Computed values

the aqueous reaction Br2 + AlCl2(PH2)(H2O) → PH2Br + AlBrCl2(H2O), undissociated molecules at 1 mol/L in pure water, no explicit solvent
functional: ωB97M-V/SMD//B3LYP-D4
remark: checked against only a few measurements
ΔG at 25 °C: -231.1 kJ/mol
electronic energy change of the reaction: -230.7 kJ/mol

β-Si3N4(0001) with 6.0 NH2 and 6.0 NH per nm², band of the antisymmetric Si-N stretch of N bonded to Hf and two Si (one mode per cell) at the reacting site before the step N-H* + N-Hf(NH2)3* → (N)2Hf(NH2)2* + NH3 (earlier: HfCl4 binds at N-H and loses Cl as HCl, then NH3 replaces the grafted group's Cl with NH2, releasing HCl (three times)), 1.5 nm² cell
functional: r2SCAN+rVV10
mean internuclear distance r of the bonds taking part in the stretch: 1.696 angstrom
bond-projected interatomic force constant in Cartesian coordinates: 20.7 eV/Å²
contribution of the assigned motion to the band: 66 %

Ru2Al3 (space group I4/mmm, tetragonal), Be diffusing by the vacancy mechanism, on the Al sublattice, in a pair with one Al vacancy
functional: optB86b-vdW on r2SCAN geometries
remark: not checked against measurements
E_b(solute–vacancy), with E_b > 0 for attraction: -0.03 eV

gallium mononitride, S replacing N next to Sc replacing Ga, charge +1, C3v symmetry, local vibrational mode: the 2nd highest of 2, mainly a stretch of Sc-S, in a phonon gap
functional: r2SCAN
proportion of the vibrational mode's kinetic energy localised on the sulfur of the defect: 0.69
fractional contribution to the mode kinetic energy from a Sc neighbour 2.47 Å away from the S of the defect: 0.17
fraction of the mode's kinetic energy on a Ga atom 2.25 Å from the defect's S atom (largest fraction among 3 such atoms): 0.04
2nd highest kinetic energy distribution (KED) fraction among the 3 gallium atoms 2.25 Å from the defect's sulfur: 0.03
3rd largest fractional contribution to the mode kinetic energy among the 3 Ga neighbors 2.25 Å away from the S of the defect: 0.02
tilt of the defect S atom's oscillation direction away from the c-axis: 4 deg

reactant complex of the gas-phase protolysis Ti(N(CH3)2)2Cl2 + N2H4 → Ti(N(CH3)2)2(NH2NH)Cl + HCl, multiplicity = 1
functional: PBE0-D3(BJ)//ωB97X-D3(BJ)
remark: not checked against measurements
298 K enthalpy referenced to the isolated reactants: -60.5 kJ/mol

N on O's site near the interface of amorphous Al2O3 on amorphous InGaZn4O7, 2.2 Å into the amorphous InGaZn4O7 from interface 1
functional: TASK
remark: one site in one model; the same calculation in HSE06 missed its lab check
(0/-1) charge transition level above the VBM of amorphous InGaZn4O7: 1.10 eV

interfacial As-vacancy–2H complex at the Al2O3/GaAs(001) interface with Ga termination, GaAs side, 1.7 Å from interface 1, i.e. the upper (001) face of GaAs with cation termination meeting Al2O3
functional: HSE06
remark: one site in one model; the defect moves or rebonds away from this site; not checked against measurements
total detachment energy of 2 H to free atoms at unchanged charge state -2: 5.53 eV
total detachment energy of 2 H to free atoms at unchanged charge state -3: 4.67 eV

pristine NiSi(010) in the Pnma setting with b as the smallest lattice parameter, surface Si atom (bonded to 4 Ni and Si, and to Si of the adsorbate; 0.1 Å above the adsorbate-free surface's top heavy atom) beside intact adsorbed SiI4, adsorbed at a surface density of 0.89 × 10¹⁴ per cm²
functional: r2SCAN+rVV10
remark: the thin slab distorts; the surface is metastable, as it has a lower form; partly dissociated, with a bond stretched by over 18%; at best metastable, as a reacted form is lower
shortest Si–Ni bond length: 2.25 angstrom
distance from Si to its farthest bonded Ni neighbor: 2.51 angstrom
d_Si-Si: 2.49 angstrom
Si–Si bond length to the adsorbate: 2.43 angstrom

amorphous HfSiO4 network, reaction Si-O + NH3 → Si-NH2 + H-O of one molecule with one Si-O bond, one typical bond, r = 1.62 Å, θ(Si–O–Si) = 138°, nearest neighbors of attacked Si: 4 O, of leaving O: 2 Si
functional: PBE0-D3(BJ) on r2SCAN+rVV10 geometries
remark: barely checked against measurements; a learned potential made the glass; other bonds change too; probably about 0.2 eV too low, to judge by coupled cluster on molecules; the search is unsure in glasses with a metal; includes the molecule's move from another atom, where it may react more easily
activation barrier ΔE‡ referenced to the molecule's most stable precursor state at the bond: 2.43 eV

dipalladium silicide (space group P-62m, hexagonal), Ni replacing Si, lowest-energy inequivalent site
functional: r2SCAN
QTAIM atomic charge q(Ni): 0.11 e
Ni magnetic moment: 0.8 μB
Ω_rel: 3.4 Å3
nearest Ni–Si separation: 2.32 angstrom
nearest Ni–Pd separation: 2.49 angstrom

bare Ru(0001), band of the twist of NH2 bonded to two Ru (2 modes per cell) at the reacting site after the step N2H4 → NH2* + NH2* (N2H4 dissociates at its N-N bond), 1.0 nm² cell
functional: rev-vdW-DF2
remark: such values missed their lab check in r2SCAN+rVV10; the product may have lower forms
intensity-weighted band center in the harmonic approximation: 612 cm-1

bare CoSi2(111), ending in a Si-Co-Si trilayer, surface Si atom (bonded to 3 Co and Si, and to O of the adsorbate; 0.6 Å above the adsorbate-free surface's top heavy atom) beside intact adsorbed RuO4, coverage 0.91 per nm²
functional: r2SCAN ΔSCF on r2SCAN+rVV10 geometries
remark: its lab check passed, but had no case like this; partly dissociated, with a bond stretched by over 18%; may be in another magnetic state; at best metastable, as a reacted form is lower; a bond of the surface opens
Si 2p3/2 core-level binding energy (CLBE, Fermi-level reference, aligned to one measured peak): 98.70 eV
Si 2p3/2 CLS relative to the substrate component: -0.69 eV
ΔBE_initial(Si 2p3/2) vs. substrate peak: -0.15 eV
screening component of the substrate-referenced silicon 2p3/2 binding-energy shift: -0.54 eV